DFT results

Sc6Bi3Te2S in C2/m, #12 was studied in LDA (remark: doubtful: it includes the strain energy of another functional's geometry), where its energy relative to the composition-weighted average of Sc2BiTe and Sc2BiS in their R-3m forms equals 17.66 meV/atom.